First-principles data

r²SCAN+rVV10 gives a surface Hf atom (bonded to 3 O and 3 F, and to O of the adsorbate; 2.6 Å below the adsorbate-free surface's top heavy atom) beside intact adsorbed HCOOH on a-HfO2 (6.7 F/nm²) (0.84 nm⁻² coverage) (remark: one small patch, and a learned potential made the glass; the surface is metastable, as it has a lower form; at best metastable, as a reacted form is lower; a bond of the surface opens) a minimum Hf–O bond length of 1.98 Å, a d_max(Hf–O) of 2.06 Å, a minimum Hf–F bond length of 2.01 Å, a d_max(Hf–F) of 2.27 Å and a hafnium–oxygen bond distance to the adsorbate of 2.64 Å.